HSE06 hybrid DFT predicts that a S substitutional on P paired with a S substitutional on P in GaP (charge +1, spin 1/2, about C2v symmetry, nucleus: P with 4 Ga at 2.35 to 2.39 Å, 2.39 Å from the atom with the most spin, mean of 2 alike) (remark: this charge is never the stable one) has a net spin on the atom (in its Voronoi cell) of 0.067 electrons, a net s spin on the atom (in its PAW sphere) of 0.006 electrons, a net p spin on the atom (in its PAW sphere) of 0.028 electrons and a net d spin on the atom (in its PAW sphere) of 0.003 electrons.
r2SCAN on HSE06 geometries gives a Sn substitutional on Hf paired with a N substitutional on O in monoclinic HfO₂ (charge 0, spin 1/2, on the O site with 3 Hf at a mean 2.08 Å, about C1 symmetry, nucleus: Sn with 5 O at 2.03 to 2.15 Å and 1 N at 2.06 Å, part of the defect, 2.06 Å from the atom with the most spin) (remark: this charge is never the stable one) a net spin on the atom (in its Voronoi cell) of -0.004 electrons.
HSE06 hybrid DFT gives Fe on Y's site in cubic Y2O3 in Ia-3 (charge -2, spin 3/2, on the Y site with 6 O at a mean 2.28 Å, about C1 symmetry, nucleus: Y with 6 O at 2.25 to 2.36 Å, 3.2 Å from the atom with the most spin, mean of 2 alike) a net spin on the atom (in its Voronoi cell) of -0.069 electrons, a net s spin on the atom (in its PAW sphere) of -0.004 electrons, a net p spin on the atom (in its PAW sphere) of -0.015 electrons, a net d spin on the atom (in its PAW sphere) of -0.036 electrons and a net f spin on the atom (in its PAW sphere) of -0.003 electrons.
HSE06 hybrid DFT predicts that In on Si's site next to interstitial Cr in diamond cubic Si in Fd-3m (charge 0, spin 5/2, about C3v symmetry, nucleus: Si with 4 Si at 2.35 to 2.42 Å and 1 Cr at 2.74 Å, 2.74 Å from the atom with the most spin, mean of 3 alike) has a net spin on the atom (in its Voronoi cell) of 0.055 electrons, a net s spin on the atom (in its PAW sphere) of -0.002 electrons, a net p spin on the atom (in its PAW sphere) of 0.006 electrons and a net d spin on the atom (in its PAW sphere) of 0.005 electrons.